Calculated properties

Within DFT-HSE06, interstitial C near the interface of SiO2 on 4H-SiC(11-20) (0.7 Å into the amorphous SiO2 from interface 2, bonded to 1 C + 1 O at charge +2, bonded to 1 O + 2 Si at charge -2, Fermi level at the VBM of 4H-SiC, against graphite) (remark: one site in one model; includes a wider rearrangement of the stack; the defect moves or rebonds away from this site; its depth differs with its charge; not checked against measurements) is found to have a ΔH_f (q = -2) of 9.27 eV.
The reaction La-O + HCl → La-Cl + H-O of one molecule with one La-O bond in amorphous La2Si2O7 (at one 2.41 Å bond picked for a low transition state, with the attacked La bonded to 7 O, and the leaving O to 1 Si and 2 La at angles of 97° and 121° to the bond) was studied in PBE0-D3(BJ) on r²SCAN+rVV10 geometries (remark: a learned potential made the glass), where its calculated Γ-point band gap of the cell before the molecule is introduced equals 6.68 eV.
Within PBEsol on HSE06 geometries, a W interstitial defect (W(i)) in α-Al2O3 (No. 167) (charge +2, spin 1, about S6 symmetry, nucleus: Al with 6 O at 1.82 to 2.00 Å, 3.71 Å from the atom with the most spin, mean of 6 alike) is found to have a ²⁷Al nuclear quadrupole coupling constant (NQCC) of -3.01 MHz and a local spin population from Voronoi analysis of 0.003 electrons.
H* on Si-terminated PtSi(011) (b < a < c) pre-covered with 5.1 F nm⁻² (periodic surface cell of 1.58 square nanometres) was studied in rev-vdW-DF2, where its shortest H–Pt bond length between adsorbate and surface equals 1.62 Å.
Within r²SCAN+rVV10, initially adsorbate-free CoSi2(111) with an outermost Si-Co-Si trilayer, bearing 8.2 adsorbed O atoms per nm² (in-plane supercell area: 1.10 nm2) (remark: a rebuilt layer, which a real surface needn't reach) is found to have a work function (WF) of 5.42 eV and a ΔΦ relative to the unmodified surface of 0.09 eV.
A Se atom occupying an O lattice site (Se(O)) in monoclinic Ga2O3 (charge +3, spin 1/2, on the O site with 3 Ga at a mean 1.91 Å, about C1 symmetry, nucleus: Ga with 5 O at 1.89 to 2.03 Å and 1 Se at 2.63 Å, 2.63 Å from the atom with the most spin) was studied in DFT-HSE06 (remark: this charge is never the stable one), where its nuclear quadrupole coupling constant (NQCC) of gallium-69 equals -11.0 MHz, its electric field gradient asymmetry parameter equals 0.84, its local spin population from Voronoi analysis equals 0.025 electrons, its local s-channel spin population (PAW-sphere projection) equals -0.001 electrons, its p-projected spin magnetization within the atom's PAW sphere equals 0.003 electrons and its d-orbital spin population in the atom's PAW sphere equals 0.008 electrons.
Within DFT-r2SCAN, Co substituting for Al at the coincidence interface of Al-terminated θ-CuAl2(001) with Ta-terminated WC-type TaN(0001) (one solute atom per 1.08 nm², matched at 3:15 surface cells, rotated by 15°, TaN strained by 0.1% and -3.7%) (remark: this method missed its lab check; an idealized interface, with no sites tried inside the TaN; a lower, rearranged form isn't counted; the host has moments that may be an artifact; the conductor would break within itself first; the fracture surfaces are metastable) is found to have a Δ(2γ_int) per solute atom in the Rice-Wang model, solute on the CuAl2 fracture surface (negative = embrittling) of -1.18 eV and a change in work of separation per unit area, solute on the CuAl2 fracture surface of -0.18 J/m2.
Within DFT-r2SCAN, an O atom (bonded to 4 Zn; 3.33 Å from the defect) at an O vacancy (charge +2; the missing O was bonded to 1 In and 3 Zn; nearest metals Zn at 2.2 Å, In at 2.3 Å, Zn at 2.3 Å, Zn at 2.5 Å and Zn at 3.3 Å) in amorphous In-Zn oxide (In:Zn = 1:5) (remark: not checked against measurements; a learned potential made the glass; without the cell's charged background, about 0.2 eV higher per unit of positive charge; with the core hole its sign may differ) is found to have an O 1s XPS binding energy shift (initial-state approximation) referenced to the mean of all O sites in the defect-free film of 0.16 eV and an initial-state ΔBE(O 1s) vs. the same atom without the defect of 0.14 eV.